First-principles data

ωB97X-D3(BJ) run on gas-phase ligand exchange Ti(N(CH3)2)4 + Al(CH3)2Cl → Ti(N(CH3)2)3Cl + Al(N(CH3)2)(CH3)2 finished: activation entropy at 298 K and 1 bar (from separated reactants, singlet path) = -221.4 J/(mol K), zero-point contribution to the activation enthalpy (from separated reactants, singlet path) = 10.8 kJ/mol